First-principles data

intermetallic Zr₃Nb₃Ir₂ (Pmm2) / MS-PBEl / near-Fermi-level density of states (DOS, window half-width ≈ 0.2 eV) 0.833 states/eV per atom
UNiP2 (P4/nmm), +0.5% biaxial strain in the (001) plane / GGA-PBEsol / near-Fermi-level density of states (DOS, window half-width ≈ 0.2 eV) 1.270 states/eV per atom / spin polarization around the Fermi energy 64.13 % / largest atomic spin magnetic moment 1.040 μB / energy relative to the unstrained structure 0.469 meV/atom / average in-plane stress (σ_xx + σ_yy)/2 (tensile > 0) 1.031 GPa
intermetallic Ti₂NiAl₃ (Cmmm) / r²SCAN / near-Fermi-level density of states (DOS, window half-width ≈ 0.2 eV) 0.691 states/eV per atom
Cs₂MgSnP₂ (cesium magnesium tin phosphide) (P-4m2) / r²SCAN / near-Fermi-level density of states (DOS, window half-width ≈ 0.2 eV) 0.348 states/eV per atom
rock-salt hafnium mononitride / MS-B86bl / near-Fermi-level density of states (DOS, window half-width ≈ 0.2 eV) 0.299 states/eV per atom / average band velocity magnitude at E_F 11.00 10⁵ m/s
intermetallic Zr₂Zn₃Al₃ (Pmmm), (100) biaxial strain, ε = -1.5% / DFT-LDA / near-Fermi-level density of states (DOS, window half-width ≈ 0.2 eV) 0.296 states/eV per atom
Ta₃VC₄ (tantalum vanadium carbide) (Pm-3m), ε_[001] = +0.8%, uniaxial / AM05 / near-Fermi-level density of states (DOS, window half-width ≈ 0.2 eV) 0.443 states/eV per atom
D022 titanium trialuminide / TM / near-Fermi-level density of states (DOS, window half-width ≈ 0.2 eV) 0.431 states/eV per atom / average band velocity magnitude at E_F 4.755 10⁵ m/s
MoTi2NbN4 (R3m) / TPSS / near-Fermi-level density of states (DOS, window half-width ≈ 0.2 eV) 0.470 states/eV per atom
intermetallic MgZr₂Pt₄Zn (R-3m) / optB88-vdW / near-Fermi-level density of states (DOS, window half-width ≈ 0.2 eV) 0.539 states/eV per atom
intermetallic BaIrGa₆ (P4/mmm) / WC / near-Fermi-level density of states (DOS, window half-width ≈ 0.2 eV) 0.373 states/eV per atom
Ga4AlN2As3 (R3m) / DFT-LDA / near-Fermi-level density of states (DOS, window half-width ≈ 0.2 eV) 0.073 states/eV per atom